Simulation summary

According to HSE06, HMnO7P2 (P2_1/c) has a largest absolute integrated magnetization in any Mn atomic sphere of 3.31 μ_B.

At the r²SCAN with spin–orbit coupling level, AuCl5Cs2 (I4mm) shows a bandgap (r2SCAN, SOC included) of 1.02 eV.

According to r2SCAN, NiRhPdGa (F-43m) has a reflectance at a wavelength of 450 nm of 55 %, a reflectance at a wavelength of 550 nm of 60 %, a reflectance at a wavelength of 633 nm of 56 % and a reflectance at a wavelength of 650 nm of 56 %.

According to r2SCAN, VNi9Ge2 (P4/mmm) has an electronic DOS at the Fermi energy of 0.41 per eV per atom.

According to r2SCAN, Ru2Sb2Sr (I4/mmm) (remark: metallic, and in good metals electrons carry most of the heat) has a bulk-to-shear modulus ratio of 1.83, a longitudinal speed of sound of 4.38 km s⁻¹, a transverse acoustic velocity of 2.46 km s⁻¹, an average sound velocity of 2.74 km s⁻¹, a Debye temperature θ_D of 288 K and a theoretical minimum κ_L of 0.65 W/mK.

According to r2SCAN, Al2Ga4O9 (P-3c1) has a first-neighbor distance r(Al–O) of 1.86 angstrom and a first-neighbor distance r(Ga–O) of 1.92 angstrom.

According to r2SCAN, Au2Ga2HfZr (P-6m2) has an E_form of -0.62 eV atom⁻¹.

According to r²SCAN+rVV10, C36H42Cr (C2) has an n-type DOS effective mass of 8.0 m0, an electron effective density of states (Nc) at 300 K of 5.7e+20 per cm³, a separation between the lowest conduction band and the next one of the same spin of 0.07 eV, an absolute energy difference between the majority- and minority-spin conduction band edges of 0.02 eV, a hole density-of-states effective mass of 9.3 m0 and an effective density of states for holes at T = 300 K of 7.1e+20 per cm³.

According to r2SCAN, Hf6O (P-31m) has an elastic stiffness constant C11 of 237 GPa, an elastic stiffness constant C12 of 90.9 GPa, an elastic stiffness constant C13 of 75.0 GPa, an elastic stiffness constant C33 of 265 GPa, an elastic stiffness constant C44 of 79.9 GPa and an elastic stiffness constant C15 of 11.5 GPa.

At the r2SCAN level, Ag3Br2F6Pu (C2/m) shows a magnetic moment per atom of 0.00 μB/atom.

According to r²SCAN with spin–orbit coupling, NiPd5 (P4/mmm) has a m_L(Ni) with spins along the c direction of 0.071 μ_B and an orbital moment of Ni for a-axis magnetisation of 0.068 μ_B.

At the r2SCAN level, Au4ScY3 (P4/mmm) shows a 4d-projected electron count per Y site in the occupied bands of 2.1, a band center ε_4d − E_F of occupied Y states of -2.63 eV, a 3d-projected electron count per Sc site in the occupied bands of 1.8, a band center ε_3d − E_F of occupied Sc states of -2.36 eV, a 5d-projected electron count per Au site in the occupied bands of 9.6 and a band center ε_5d − E_F of occupied Au states of -5.08 eV.

According to r2SCAN, Ba2Ca3Rh2 (C2/m) has an elastic stiffness constant C44 of 15.3 GPa, an elastic stiffness constant C55 of 10.7 GPa, an elastic stiffness constant C66 of 13.2 GPa, an elastic stiffness constant C15 of 2.0 GPa, an elastic stiffness constant C25 of -0.8 GPa and an elastic stiffness constant C35 of 5.4 GPa.

According to r2SCAN, LuO4Ru (P2_1/c) (remark: elastically unstable) has a density ρ of 8.11 g cm⁻³.

At the r2SCAN level, CaRu2B2 (C2/c) shows an interband ε_2 at 3 eV of 13 and an interband ε_2 at 5 eV of 8.0.

At the r²SCAN+rVV10 level, GaCl (C2/m) shows an electron effective mass m* (in-plane) of 0.44 m0, an n-type DOS effective mass of 0.61 m0, an electron effective density of states (Nc) at 300 K of 1.2e+19 per cm³, an energy separation to the next conduction band of 0.74 eV, a hole effective mass of 0.17 m0 and a m_h* (∥ layers) of 0.11 m0.